crystal & symmetry & theory & direction-averaged plasma frequency [eV] \\
\hline
Ca4Ni3C5 & C2/m & r2SCAN+rVV10, from the Fermi surface & 1.66 \\
vanadium aluminum carbide MAX phase & - & r2SCAN+rVV10, from the Fermi surface & 4.10 \\
ThBC & Cmcm, no. 63 & r2SCAN+rVV10, from the Fermi surface & 4.15 \\
LaRuSi & P4/nmm & r2SCAN, from the Fermi surface & 3.56 \\
Fe₂BeSi & P4/mmm, no. 123 & r2SCAN, from the Fermi surface & 5.39 \\
W2ReFe2 & R-3m & r2SCAN, from the Fermi surface & 4.28 \\
Nb₄NiB & P4/mcc, no. 124 & r2SCAN+rVV10, from the Fermi surface & 2.54 \\
TaRu₂B₂ & P3₁, no. 144 & r2SCAN, from the Fermi surface & 1.81 \\
Sr₂Ag₂Te & R3̄m, no. 166 & r2SCAN+rVV10, from the Fermi surface & 3.34 \\
ScFeGa₄Si & P4/mmm, no. 123 & r2SCAN, from the Fermi surface & 3.81 \\
Rh3InPb2 & P-6m2 & r2SCAN+rVV10, from the Fermi surface & 4.41 \\
TaRhP & Pnma, no. 62 & r2SCAN, from the Fermi surface & 3.12 \\
Ni3Bi2Se2 & C2/m & r2SCAN, from the Fermi surface & 3.57 \\
ScNi₄Be₈ & I4/mmm, no. 139 & r2SCAN, from the Fermi surface & 5.08 \\
NaAu₅Cd₄ & P4/mmm, no. 123 & r2SCAN+rVV10, from the Fermi surface & 7.42 \\
YPdGa & Pnma, no. 62 & r2SCAN, from the Fermi surface & 3.78 \\
LuTc₄P₂ & Cmmm, no. 65 & r2SCAN, from the Fermi surface & 3.33 \\
LaRu2P2 & I4/mmm & r2SCAN, from the Fermi surface & 4.37 \\
Ca₃BiF₄ & P4/mmm, no. 123 & r2SCAN+rVV10, from the Fermi surface & 4.22 \\
TlSiP & P-3m1 & r2SCAN, from the Fermi surface & 3.80 \\
Nb₂CP MAX phase & - & r2SCAN, from the Fermi surface & 5.18 \\
AlB2-type ScZn₂ & - & r2SCAN+rVV10, from the Fermi surface & 5.71 \\
BaIr & P6₃/mmc, no. 194 & r2SCAN+rVV10, from the Fermi surface & 5.00 \\
MgAu₂Al & Fm3̄m, no. 225 & r2SCAN, from the Fermi surface & 8.71 \\
Ir₂PtBe₄ & I4/mmm, no. 139 & r2SCAN+rVV10, from the Fermi surface & 6.21 \\
Nb₈Pd & Fmmm, no. 69 & PBEsol, from the Fermi surface & 6.25 \\
Sc₂Re₂C₃ & C2/m, no. 12 & r2SCAN, from the Fermi surface & 4.01 \\
ScIrSi & Pnma, no. 62 & r2SCAN, from the Fermi surface & 1.91 \\
LiScZn₄ & Pmmm, no. 47 & r2SCAN+rVV10, from the Fermi surface & 4.65 \\
Ta2Se & P4/nmm & r2SCAN+rVV10, from the Fermi surface & 2.80 \\
CaIn₅N₂ & P3̄m1, no. 164 & r2SCAN+rVV10, from the Fermi surface & 4.10 \\
Nb₆C₃P₂Cl₂ & P3̄m1, no. 164 & r2SCAN+rVV10, from the Fermi surface & 3.96 \\